Computed values

reactant complex of the gas-phase reaction Ru(C2H5)Cp(CO) + cyclo[NHSiH2NHSiH2] → RuH(cyclo[NSiH2NHSiH2])(C2H5)Cp(CO), singlet; second reactant: a molecular model of a silazane ring of two Si; surface modeled: silicon nitride | PW6B95-D3(BJ)//ωB97X-D3(BJ) (remark: not checked against measurements; a structure keeps a stray imaginary mode) | ΔH(298 K) relative to separated reactants -98.9 kJ mol⁻¹
intermediate in the gas-phase exchange of ligands between RhCl(PF3)2 and BH3 to give RhH(PF3)2 and BH2Cl, spin multiplicity 1, containing both the breaking and the forming bonds | PW6B95-D3(BJ)//ωB97X-D3(BJ) (remark: not checked against measurements) | ΔH(298 K) relative to separated reactants -175.7 kJ mol⁻¹
reactant complex of the gas-phase reaction MoH2Cp2 + Si(OSiH3)3 → MoHCp2 + SiH(OSiH3)3, doublet; second reactant: a molecular model of an E′ centre, which is a threefold Si with an unpaired electron; surface modeled: silica | r2SCAN-D4//ωB97X-D3(BJ) (remark: not checked against measurements) | ΔH(298 K) relative to separated reactants -143.9 kJ mol⁻¹
the reactant complex of the gas-phase reaction Al(CH3CH(CH3)O)(CH3)2 + cyclo[OSiH2OSiH2OSiH2OSiH2] → Al(OSiH2OSiH2OSiH2OSiH2CH3)(CH3CH(CH3)O)(CH3), singlet; second reactant: a molecular model of a siloxane ring of four Si; surface modeled: silica | ωB97M-V//ωB97X-D3(BJ) (remark: not checked against measurements) | ΔH(298 K) relative to separated reactants -98.1 kJ mol⁻¹
reactant adduct in the vapor-phase ligand-exchange step Co(CH2CHCH2)(CO)3 + BH3 → CoH(CO)3 + BH2CH2CHCH2, singlet state | r2SCAN-D4//ωB97X-D3(BJ) (remark: not checked against measurements) | ΔH(298 K) relative to separated reactants -67.9 kJ mol⁻¹
product-side complex on the gas-phase ligand-exchange pathway from NbI5 + Zn(C2H5)2 to Nb(C2H5)I4 + Zn(C2H5)I, singlet state | r2SCAN-D4//ωB97X-D3(BJ) (remark: not checked against measurements) | ΔH(298 K) relative to separated reactants -106.7 kJ mol⁻¹
product complex of the gas-phase protolysis Rh(CH2CHCH2)3 + CH3CH(CH3)OH → Rh(CH3CH(CH3)O)(CH2CHCH2)2 + CH3CHCH2, singlet state | PW6B95-D3(BJ)//ωB97X-D3(BJ) (remark: not checked against measurements) | ΔH(298 K) relative to separated reactants 7.7 kJ mol⁻¹
product-side complex on the gas-phase ligand-exchange pathway from MoO2F2 + AlI3 to MoO2FI + AlFI2, singlet state | r2SCAN-D4//ωB97X-D3(BJ) (remark: not checked against measurements) | ΔH(298 K) relative to separated reactants -141.8 kJ mol⁻¹
exit-channel complex of the protolysis Ir(CH2CHCH2)(CO)3(g) + N2H4(g) → Ir(NH2NH)(CO)3(g) + CH3CHCH2(g), singlet state | PW6B95-D3(BJ)//ωB97X-D3(BJ) (remark: not checked against measurements) | ΔH(298 K) relative to separated reactants 5.1 kJ mol⁻¹
pre-reaction complex of the gas-phase oxidative addition Pt(CH3)2(CO) + NH3 → PtH(CH3)2(NH2)(CO), singlet state | PW6B95-D3(BJ)//ωB97X-D3(BJ) (remark: not checked against measurements) | ΔH(298 K) relative to separated reactants -101.3 kJ mol⁻¹
prereaction complex for gas-phase formation of Zn(NH2NH)(C2H5) and C2H6 from Zn(C2H5)2 and N2H4 by protonolysis, singlet state | PBE0-D3(BJ)//ωB97X-D3(BJ) (remark: not checked against measurements) | ΔH(298 K) relative to separated reactants -41.3 kJ mol⁻¹
reactant adduct in the vapor-phase ligand-exchange step MoF6 + Al(CH3)2Cl → MoClF5 + Al(CH3)2F, singlet state | PW6B95-D3(BJ)//ωB97X-D3(BJ) (remark: not checked against measurements) | ΔH(298 K) relative to separated reactants -26.7 kJ mol⁻¹
reactant complex (RC) for the abstraction TiBr4(g) + SiH3(g) → TiBr3(g) + SiH3Br(g), spin-1/2 state | PBE0-D3(BJ)//ωB97X-D3(BJ) (remark: not checked against measurements) | ΔH(298 K) relative to separated reactants -6.6 kJ mol⁻¹
ScCl3···(CH3)3CNH2 reactant complex on the gas-phase protonolysis pathway to Sc((CH3)3CNH)Cl2 + HCl, singlet state | PBE0-D3(BJ)//ωB97X-D3(BJ) (remark: not checked against measurements) | ΔH(298 K) relative to separated reactants -174.5 kJ mol⁻¹
product complex of the gas-phase abstraction MoH2Cp2 + H → MoHCp2 + H2, spin-1/2 state | PW6B95-D3(BJ)//ωB97X-D3(BJ) (remark: not checked against measurements) | ΔH(298 K) relative to separated reactants -154.0 kJ mol⁻¹
product complex of the gas-phase protolysis InCp + HCOOH → In(HCOO) + CpH, singlet state | ωB97M-V//ωB97X-D3(BJ) (remark: not checked against measurements) | ΔH(298 K) relative to separated reactants -30.7 kJ mol⁻¹
pre-reaction complex of the gas-phase oxidative addition Ni(PF3)3 + NH3 → NiH(NH2)(PF3)3, singlet state | ωB97M-V//ωB97X-D3(BJ) (remark: not checked against measurements) | ΔH(298 K) relative to separated reactants -95.6 kJ mol⁻¹
reactant complex of the gas-phase ligand exchange Ru(EtCp)(dmpd) + Al(CH3)3 → Ru(dmpd)(CH3) + Al(EtCp)(CH3)2, singlet; dmpd: 2,4-dimethylpentadienyl | PW6B95-D3(BJ)//ωB97X-D3(BJ) (remark: not checked against measurements) | ΔH(298 K) relative to separated reactants -59.3 kJ mol⁻¹
reactant complex of the gas-phase abstraction Ni(dmap)2 + OH → Ni(CH3N(CH3)CHCH(CH3)O)(dmap) + H2O, doublet; dmap: 1-dimethylamino-2-propoxide | PBE0-D3(BJ)//ωB97X-D3(BJ) (remark: not checked against measurements) | ΔH(298 K) relative to separated reactants -140.5 kJ mol⁻¹
the reactant complex of the gas-phase oxidative addition IrCl(CO)3 + NH3 → IrH(NH2)Cl(CO)3, singlet | PW6B95-D3(BJ)//ωB97X-D3(BJ) (remark: not checked against measurements) | ΔH(298 K) relative to separated reactants -14.4 kJ mol⁻¹
the reactant complex of the gas-phase reaction Mo(cyclo[CH2CHCHCHCHCHCH])(CO)2 + C6H5OH → MoH(cyclo[CH2CHCHCHCHCHCH])(OC6H5)(CO)2, singlet; second reactant: a molecular model of a phenolic hydroxyl; surface modeled: an oxidised carbon mask, or a resist | ωB97M-V//ωB97X-D3(BJ) (remark: not checked against measurements) | ΔH(298 K) relative to separated reactants -79.0 kJ mol⁻¹
the reactant complex of the gas-phase reaction HfI4 + Si(OH)(OSiH3)3 → Hf(OSi(OSiH3)3)I3 + HI, singlet; second reactant: a molecular model of a lone silanol; surface modeled: silica | r2SCAN-D4//ωB97X-D3(BJ) (remark: not checked against measurements) | ΔH(298 K) relative to separated reactants -60.9 kJ mol⁻¹
intermediate of the gas-phase ligand exchange Cu(Me-amd) + Zn(C2H5)2 → Cu(C2H5) + Zn(Me-amd)(C2H5), singlet, with both the old and the new bonds; Me-amd: N,N'-dimethylacetamidinate | r2SCAN-D4//ωB97X-D3(BJ) (remark: not checked against measurements) | ΔH(298 K) relative to separated reactants -218.9 kJ mol⁻¹
reactant complex of the gas-phase reaction Al(CH3CH(CH3)O)(CH3)2 + SiH3NHSiH3 → Al(N(SiH3)2)(CH3)2 + CH3CH(CH3)OH, singlet; second reactant: a molecular model of an imide bridge; surface modeled: silicon nitride | PBE0-D3(BJ)//ωB97X-D3(BJ) (remark: not checked against measurements) | ΔH(298 K) relative to separated reactants -72.9 kJ mol⁻¹
an intermediate of the gas-phase ligand exchange MoCl4 + Al(CH3)3 → Mo(CH3)Cl3 + Al(CH3)2Cl, triplet, with both the old and the new bonds | ωB97M-V//ωB97X-D3(BJ) (ωB97X-V for some structures) (remark: not checked against measurements) | ΔH(298 K) relative to separated reactants -85.6 kJ mol⁻¹
prereaction complex for gas-phase formation of Ti(CH3O)Cl3 and HCl from TiCl4 and CH3OH by protonolysis, singlet state | r2SCAN-D4//ωB97X-D3(BJ) (remark: not checked against measurements) | ΔH(298 K) relative to separated reactants -46.9 kJ mol⁻¹
reactant complex of the gas-phase abstraction Rh(cod)Cp + CH3 → Rh(cyclo[CH2CH2CHCHCH2CHCHCH])Cp + CH4, doublet; cod: 1,5-cyclooctadiene | PBE0-D3(BJ)//ωB97X-D3(BJ) (remark: not checked against measurements) | ΔH(298 K) relative to separated reactants -6.5 kJ mol⁻¹
the product complex of the gas-phase silylation Ta((CH3)3CN)(N(CH3)2)3 + SiH4 → Ta((CH3)3CN)(N(CH3)2)2(SiH3) + HN(CH3)2, singlet | r2SCAN-D4//ωB97X-D3(BJ) (remark: not checked against measurements) | ΔH(298 K) relative to separated reactants 16.4 kJ mol⁻¹
the product complex of the gas-phase ligand exchange Cu(hfac)(vtms) + AlH3 → CuH(vtms) + AlH2(hfac), singlet; hfac: hexafluoroacetylacetonate, vtms: vinyltrimethylsilane, SiC5H12 | PBE0-D3(BJ)//ωB97X-D3(BJ) (remark: not checked against measurements) | ΔH(298 K) relative to separated reactants -190.6 kJ mol⁻¹
product complex of the gas-phase ligand exchange Al(N(CH3)2)3 + Al(CH3)3 → Al(N(CH3)2)2(CH3) + Al(N(CH3)2)(CH3)2, singlet state | PBE0-D3(BJ)//ωB97X-D3(BJ) (remark: not checked against measurements) | ΔH(298 K) relative to separated reactants -242.9 kJ mol⁻¹
the reactant complex of the gas-phase abstraction ScBr3 + SiH3 → ScBr2 + SiH3Br, doublet | r2SCAN-D4//ωB97X-D3(BJ) (remark: not checked against measurements) | ΔH(298 K) relative to separated reactants -53.1 kJ mol⁻¹
intermediate of the gas-phase ligand exchange RuCp2 + Al(CH3)3 → Ru(CH3)Cp + Al(CH3)2Cp, spin multiplicity 1, containing both the breaking and the forming bonds | PW6B95-D3(BJ)//ωB97X-D3(BJ) (remark: not checked against measurements) | ΔH(298 K) relative to separated reactants 123.3 kJ mol⁻¹